Simulation summary

We ran PET-OMAD-S (machine-learned potential) on cubic Y₃TiN₄ [Pm3̄m, #221] and found that its volume is 13.1 Å³ per atom. When cubic GaSb (P = 1 GPa) is calculated with PBEsol, the volume is 28.0 Å³ per atom.